1. dried a-SiO<sub>2</sub> slab with a free OH coverage of 1.4 nm⁻² and strained Si exposed at the surface, Cl atom (bonded to B; one of 3 alike) of intact adsorbed BCl3, adsorption density 0.69 nm⁻²: r²SCAN ΔSCF on r²SCAN+rVV10 geometries (remark: its lab check passed, but had no case like this; one small patch, and a learned potential made the glass; the surface is metastable, as it has a lower form; at best metastable, as a reacted form is lower) Cl 2p3/2 binding energy (referenced to the vacuum level of the adsorbate-free surface, calibrated to one measured line) 204.76 eV
2. InP(110) (clean surface), Cl atom (in ClMoO2; bonded to Mo) of the adsorbed product of the step MoO2Cl2 → MoO2Cl* + Cl*, adsorption density 0.68 nm⁻²: r²SCAN ΔSCF on r²SCAN+rVV10 geometries (remark: its lab check passed, but had no case like this; the product may have lower forms; less sure, as electrons probably drifted into a level that the hole pulls down) Cl 2p3/2 binding energy (referenced to the vacuum level of the adsorbate-free surface, calibrated to one measured line) 204.34 eV
3. β-Si3N4(0001) with 6.0 NH2 and 6.0 NH per nm², Cl atom (bonded to Hf) of intact adsorbed HfCl4, coverage 0.67 per nm²: PBEsol ΔSCF on r²SCAN+rVV10 geometries (remark: its lab check passed, but had no case like this) Cl 2p3/2 binding energy (referenced to the vacuum level of the adsorbate-free surface, calibrated to one measured line) 202.96 eV
4. Si<sub>0.5</sub>Ge<sub>0.5</sub>(100)-(2×1):H with one H per dimer atom, Cl atom (in Cl3Ge; bonded to Ge; one of 3 alike) of reacted GeCl4 (split into Cl3Ge (on Ge) and Cl (on Si)), adsorption density 0.82 nm⁻²: HSE06 ΔSCF on r²SCAN+rVV10 geometries (remark: its lab check passed, but had no case like this; one random arrangement of the alloy; other products may be lower) Cl 2p3/2 binding energy (referenced to the vacuum level of the adsorbate-free surface, calibrated to one measured line) 203.61 eV
5. Mo(110)-(2×1)-O (θ = 1/2, 3-fold hollow sites), Cl atom (in Cl4Ta; bonded to Ta, and to 2 Mo of the surface) of reacted TaCl5 (split into Cl4Ta (on Mo and O) and Cl (on Mo)), adsorption density 0.89 nm⁻²: r²SCAN ΔSCF on r²SCAN+rVV10 geometries (remark: its lab check passed, but had no case like this; other products may be lower) binding energy of the Cl 2p3/2 photoemission line (zero at the Fermi level, calibrated using one measured line) 198.95 eV
6. pristine monoclinic HfO<sub>2</sub>(-111), Cl atom (bonded to Zr) of intact adsorbed ZrCl4, adsorption density 0.76 nm⁻²: HSE06 ΔSCF on r²SCAN+rVV10 geometries (remark: its lab check passed, but had no case like this; partly dissociated, with a bond stretched by over 18%) Cl 2p3/2 binding energy (referenced to the vacuum level of the adsorbate-free surface, calibrated to one measured line) 203.83 eV
7. RuAl(110) (clean surface), Cl atom (bonded to Ru of the surface) of intact adsorbed SOCl2, adsorption density 1.00 nm⁻²: PBEsol ΔSCF on r²SCAN+rVV10 geometries (remark: its lab check passed, but had no case like this; partly dissociated, with a bond stretched by over 18%; at best metastable, as a reacted form is lower) binding energy of the Cl 2p3/2 photoemission line (zero at the Fermi level, calibrated using one measured line) 197.95 eV
8. a-InGaZnO<sub>4</sub> (6.9 OH/nm²), Cl atom (bonded to Zn; accepting 2 H bonds from O) of intact adsorbed ZnCl2, adsorption density 0.86 nm⁻²: r²SCAN ΔSCF on r²SCAN+rVV10 geometries (remark: its lab check passed, but had no case like this; one small patch, and a learned potential made the glass; the surface is metastable, as it has a lower form; a bond of the surface opens) Cl 2p3/2 binding energy (referenced to the vacuum level of the adsorbate-free surface, calibrated to one measured line) 203.68 eV